Task: estimate the r2SCAN, of the electrons alone, at long wavelengths result for epsilon-vanadyl phosphate (space group Cc).
Answer: refractive index 2.062 and birefringence 0.164

Task: estimate the r2SCAN, of the electrons alone, at long wavelengths result for niobium oxyphosphate (space group Cc).
Answer: refractive index 1.920 and birefringence 0.162

Task: estimate the r2SCAN, of the electrons alone, at long wavelengths result for cesium lithium tungstate (space group P6_3).
Answer: refractive index 1.585 and birefringence 0.006

Task: estimate the r2SCAN, of the electrons alone, at long wavelengths result for OsSbP (space group Pmn21).
Answer: refractive index 4.290 and birefringence 0.401

Task: estimate the r2SCAN, of the electrons alone, at long wavelengths result for wurtz-stannite Li2CdGeO4.
Answer: refractive index 1.815 and birefringence 0.075

Task: estimate the r2SCAN, of the electrons alone, at long wavelengths result for PbBi2O3(TeO3) (space group Cmc2_1).
Answer: refractive index 2.396 and birefringence 0.054

Q: What does r2SCAN, of the electrons alone, at long wavelengths give for potassium perrhenate (space group C2/m)?
A: The refractive index is 1.615 and the birefringence is 0.025.
In experiments on KReO4 (tetragonal, I41/a), the refractive index is 1.643 (at 589 nm).

Q: What does r2SCAN, of the electrons alone, at long wavelengths give for niobium pentoxide (space group I-4)?
A: The refractive index is 2.291 and the birefringence is 0.010.
In the lab, Nb2O5 (B, C2/c) shows a refractive index of 2.64 (at 632.8 nm).